Computed values

Crystal  Space group  Case  Method  Softest optical mode frequency at q = 0 (negative if unstable) [cm⁻¹]
HgZnSeTe  R3m, rhombohedral  -2% (10-10) biaxial strain  PBEsol  19.77
LaScAl2O6  P-3m1, trigonal  -  MACE-MPA-0 (machine-learned potential)  106.0
Ta3NbWMo3  Cmm2, orthorhombic  -  PET-OMAD-S (machine-learned potential)  38.87
KNaNb2O6  R3  -  SevenNet-0 (machine-learned potential)  63.96
H2FeO2  -  two-dimensional crystal, biaxially strained in plane by +0.5%  PBEsol  232.2
Ge3Sn  P3m1, trigonal  -  PBEsol  36.98
KBiO2  R-3m, rhombohedral  at 15 GPa  PET-MAD-S 1.6 (machine-learned potential)  80.27
bromargyrite (AgBr)  -  -0.5% (111) biaxial strain  PBEsol  87.16
Bi4O3S3  P2/m, monoclinic  -  SevenNet-l3i5 (machine-learned potential)  -190.6
Cd4Te3Se  P-43m, cubic  -3% (111) biaxial strain  LDA  28.55
HfSnTe2Se2  C2, monoclinic  -  PBE  20.85
AgTaO3  Pm-3m, cubic  -1% (001) biaxial strain  LDA  -78.46
AuPd2  P-3m1  -  EAM (force field)  58.81
beta-AgI  P6_3mc, hexagonal  -  r2SCAN  17.67
PbCdSe2  I4/mcm, tetragonal  -  MACE-MPA-0 (machine-learned potential)  -49.57
InS  C2/m  +1% biaxial strain in the (001) plane, other dimensions held  revPBE+D3(BJ)  51.55